DFT results

crystal, symmetry, system, theory, remark, isotropic ²⁹Si hyperfine coupling a [MHz], axial ²⁹Si hyperfine coupling b (A∥ = a + 2b) [MHz]
4H-SiC, P63mc, "S on C's site next to vanadium (V, which isn't a vacancy) on Si's site, 4H polytype, charge 0, spin 3/2, on the quasi-cubic site of C and the quasi-cubic site of Si, about Cs symmetry, nucleus: Si with 4 C at 1.82 to 1.91 Å, 3.14 Å from the atom with the most spin, mean of 2 alike", HSE06 hybrid DFT, the isotropic part lacks core polarization, -25.8, -0.81